Computed values

DD-RSH-CAM with spin-orbit coupling predicts that cubic BaF₂ has a theoretical DD-RSH-CAM minimum direct gap minus fundamental gap of 0.10 eV. phonons alone in r²SCAN, at 300 K predicts that ScTiRu₂ [Fm3̄m, cubic] has an electronic mean free path ℓ at T = 300 K from r²SCAN, with any spin–orbit coupling correction included of 18.3 nm and a r2SCAN electron-phonon resistivity at 300 K, SOC-corrected where applicable of 5.85 μΩ cm. the bands' velocities (r²SCAN, with PBEsol's spin-orbit correction) gives YIrGe [Pnma] an unscreened plasma frequency (r2SCAN, spin-orbit corrected where applicable) of 2.50 eV. r²SCANh gives Bi2Sc4O9 [P1] a clamped-ion dielectric permittivity ε(∞) of 4.30, a frequency of the lowest-lying optic mode at the zone centre of 69 1/cm and a max. Gamma-point phonon frequency (incl. LO/TO splitting) of 733 1/cm.